First-principles data

Compound; System; Functional; Remark; Result
alpha-quartz SiO2; C-for-O substitution; DD-RSH-CAM; this charge state isn't settled; "nearest-neighbour C–Si distance, charge state -1 1.74 Å; carbon displacement from the lattice site in the -1 charge state 0.38 Å; nearest-neighbour C–Si distance, charge state -2 1.74 Å; carbon displacement from the lattice site in the -2 charge state 0.54 Å"
B20 RuSi; C interstitial defect; HSE06; -; "nearest-neighbour C–Si distance, charge state +2 1.98 Å; nearest-neighbour C–Si distance, charge state 0 1.77 Å"